Computed values

formula; system; functional; remark; +3/+1 trap level above the InP valence band edge [eV]; +2/+1 trap level above the InP valence band edge [eV]
phosphorus vacancy near the interface of Al2O3 with the In-terminated (001) surface of InP; 2.0 Å into InP from interface 1 (cation-terminated top (001) face of InP, in contact with Al2O3); TASK; "one site in one model; one charge is only metastable; includes a wider rearrangement of the stack; the same calculation in HSE06 missed its lab check"; -0.28; -0.68